First-principles data

Q: What does PET-OMat-S+D3(BJ) (machine-learned potential) give for Au4H4SeS3 (Cm) (remark: doubtful: the cell and its end members may not have kept one structure)?
A: The energy of mixing from AuHS and AuHSe in the Aem2 structure is 3.688 meV/atom.

Q: What does RPA@r2SCAN give for Au2H2SeS (Cm) (remark: doubtful: it includes the strain energy of another functional's geometry)?
A: The energy of mixing from AuHS and AuHSe in the Aem2 structure is 2.727 meV/atom.